Calculated properties

When beta-AgGaO2 is calculated with r2SCAN shifted to the HSE06 gap, the refractive index at 589 nm (along a) is 2.19, the refractive index at 589 nm (along b) is 2.34 and the refractive index at 589 nm (along c) is 2.26.

We ran r2SCAN+rVV10 on NaSr2YSe4 (P2/m, #10) and found that its computed band gap is 1.68 eV.

We ran r2SCAN+rVV10 shifted to the HSE06 gap on C8H6Cl2Cu2N4 (P21/c, #14) and found that its computed onset above band gap is 0.07 eV, its onset of direct absorption at 10 per μm is 1.81 eV, its direct absorption at 589 nm is 35 per μm and its efficiency of an ideal solar cell 0.5 μm thick by direct absorption is 26.0 %.

We ran r2SCAN+rVV10 on La2SnSe (Cmcm, #63) and found that its elastic constant (C44) is 17.4 GPa, its elastic constant (C55) is 71.1 GPa and its elastic constant (C66) is 23.4 GPa.

We ran DFT-r2SCAN on TiTa2Sb (P42/mmc, #131) and found that its states at the Fermi level per eV per atom of its element (Ti 3d) is 1.40, its states at the Fermi level per eV per atom of its element (Ta 5d) is 1.10, its states at the Fermi level per eV per atom of its element (Sb 5s) is 0.018 and its states at the Fermi level per eV per atom of its element (Sb 5p) is 0.11.

When La2AuAl7 (P4mm, #99) is calculated with DFT-r2SCAN, the colour CIELAB (L*) is 82, the colour CIELAB (a*) is 1, the colour CIELAB (b*) is 1 and the colour CIELAB (C*) is 2.

When NiRh4Zn2Ge (P4/mmm, #123) is calculated with DFT-r2SCAN, the field gradient Vzz (Ge) is 0.35 ×10²¹ V/m², the field gradient's asymmetry (Ge) is 0.00, the quadrupole coupling size (Ge) is 1.66 MHz and the highest NQR line (Ge) is 0.277 MHz.

When Li6CrO5Br (I-4m2, #119) is calculated with r2SCAN+U, the other spins edge below the valence band top is 1.57 eV and the other spins edge above the conduction band bottom is 0.88 eV.

We ran DFT-r2SCAN on MgPt6Sb (Fm-3m) and found that its bulk modulus is 212 GPa.

We ran r2SCAN+rVV10 on Cs2PdRh2S4 (Fmmm, #69) and found that its volume is 25.4 Å³ per atom.

We ran r2SCAN+rVV10 on Ca2AgSb (P4/mmm, #123) and found that its electrons per atom (filled shells, Ag 4d) is 9.9, its band centre from the Fermi level (filled shells, Ag 4d) is -4.65 eV, its electrons per atom (filled shells, Sb 5s) is 1.8, its band centre from the Fermi level (filled shells, Sb 5s) is -9.09 eV, its electrons per atom (filled shells, Sb 5p) is 4.8 and its band centre from the Fermi level (filled shells, Sb 5p) is -2.11 eV.

When YInSi (Cmcm) is calculated with DFT-r2SCAN, the mean Bader basin volume (Y) is 16.8 Å³, the mean Bader basin volume (In) is 28.2 Å³ and the mean Bader basin volume (Si) is 23.3 Å³.